First-principles data

1. ScV₂N₂Cl (P-6m2): PET-MAD-S 1.6 (machine-learned potential) (remark: without LO-TO splitting) ω_max(Γ) 523 cm-1